1. BaMg2LaCo (P4/mmm), neutral La vacancy, 30-atom cell: r²SCAN mean outward relaxation of the nearest neighbours around the defect 0.195 Å, maximum host-atom displacement 0.691 Å
2. MgAl2Se4 (I-4), neutral Se vacancy, 56-atom cell: r²SCAN mean outward relaxation of the nearest neighbours around the defect -0.157 Å, maximum host-atom displacement 0.550 Å
3. Ga5Al3As2Sb6 (Pm), neutral Al vacancy (next to 4 Sb), 32-atom cell: r²SCAN (remark: doubtful: the k-mesh, or the interpolation on it, may be too coarse) mean outward relaxation of the nearest neighbours around the defect -0.246 Å, maximum host-atom displacement 0.274 Å
4. La2Ir2Cu (C2/m), neutral Cu-on-Ir antisite, 30-atom cell: r²SCAN mean outward relaxation of the nearest neighbours around the defect 0.002 Å, maximum host-atom displacement 0.200 Å
5. AgCu2SnSe4 (I-42m), neutral Se vacancy, 32-atom cell: r²SCAN mean outward relaxation of the nearest neighbours around the defect 0.345 Å, maximum host-atom displacement 0.681 Å
6. Al10Cu3Ru2 (P-1), neutral Al_{Cu} (site 2 of 2), 30-atom simulation cell: r²SCAN mean outward relaxation of the nearest neighbours around the defect 0.110 Å, maximum host-atom displacement 0.144 Å
7. La3NbO7 (Cmcm), neutral Nb vacancy, 44-atom cell: r²SCAN mean outward relaxation of the nearest neighbours around the defect 0.235 Å, maximum host-atom displacement 0.303 Å
8. Li3ClI2 (Imm2), neutral I vacancy, 30-atom cell: HSE06 mean outward relaxation of the nearest neighbours around the defect -0.216 Å, maximum host-atom displacement 0.274 Å
9. ScYLa2O6 (Pm), neutral V_{La} (site 2 of 2), 30-atom simulation cell: r²SCAN mean outward relaxation of the nearest neighbours around the defect 0.327 Å, maximum host-atom displacement 1.131 Å
10. Hf5TiN6 (P2/m), neutral Hf vacancy (site 3 of 3), 24-atom cell: r²SCAN mean outward relaxation of the nearest neighbours around the defect 0.089 Å, maximum host-atom displacement 0.094 Å
11. Pd2ScLa (P4/mmm), neutral Pd_{Sc}, 32-atom simulation cell: r²SCAN mean outward relaxation of the nearest neighbours around the defect 0.107 Å, maximum host-atom displacement 0.463 Å
12. MoNb2TaGe8 (Pm), neutral V_{Ge} (site 6 of 8), 24-atom simulation cell: r²SCAN mean outward relaxation of the nearest neighbours around the defect -0.027 Å, maximum host-atom displacement 0.149 Å
13. ordered Ta0.375Nb0.625 (P4/mmm), neutral V_{Nb} (site 3 of 3), 32-atom simulation cell: r²SCAN mean outward relaxation of the nearest neighbours around the defect -0.028 Å, maximum host-atom displacement 0.049 Å
14. Pt3S4Te2 (C2/m), neutral V_{S}, 27-atom simulation cell: r²SCAN+D3(BJ) mean outward relaxation of the nearest neighbours around the defect -0.029 Å, maximum host-atom displacement 0.885 Å
15. NbTi3N (Pm-3m), neutral V_{N}, 35-atom simulation cell: r²SCAN mean outward relaxation of the nearest neighbours around the defect 0.039 Å, maximum host-atom displacement 0.068 Å
16. La2ZnCrO6 (R-3), neutral Cr vacancy, 40-atom cell: r²SCAN mean outward relaxation of the nearest neighbours around the defect 0.226 Å, maximum host-atom displacement 0.556 Å
17. Pt2Co4MoTa (Amm2), neutral Ta_{Pt} (site 1 of 2), 32-atom simulation cell: r²SCAN mean outward relaxation of the nearest neighbours around the defect 0.016 Å, maximum host-atom displacement 0.093 Å
18. ordered Sn0.6Si0.4 (Imma), neutral V_{Si} (site 2 of 2), 30-atom simulation cell: r²SCAN mean outward relaxation of the nearest neighbours around the defect -0.291 Å, maximum host-atom displacement 0.537 Å
19. GeBiTe3 (P-1), neutral V_{Te} (3-fold site), 30-atom simulation cell: rVV10 mean outward relaxation of the nearest neighbours around the defect 0.212 Å, maximum host-atom displacement 0.324 Å
20. W2AgYO8 (C2/m), neutral V_{O} (site 4 of 5), 24-atom simulation cell: r²SCAN mean outward relaxation of the nearest neighbours around the defect 0.191 Å, maximum host-atom displacement 0.283 Å
21. Fe2SSe (P4mm), neutral Fe vacancy, 32-atom cell: rVV10 (remark: doubtful) mean outward relaxation of the nearest neighbours around the defect -0.020 Å, maximum host-atom displacement 0.061 Å
22. TaZr2Ge2 (P4/mbm), neutral V_{Zr}, 40-atom simulation cell: r²SCAN mean outward relaxation of the nearest neighbours around the defect -0.090 Å, maximum host-atom displacement 0.199 Å
23. Al3PtLa2 (R-3m), neutral V_{La}, 24-atom simulation cell: r²SCAN mean outward relaxation of the nearest neighbours around the defect -0.022 Å, maximum host-atom displacement 0.231 Å
24. Ag5Se (P-62m), neutral V_{Se}, 36-atom simulation cell: r²SCAN mean outward relaxation of the nearest neighbours around the defect -0.077 Å, maximum host-atom displacement 0.105 Å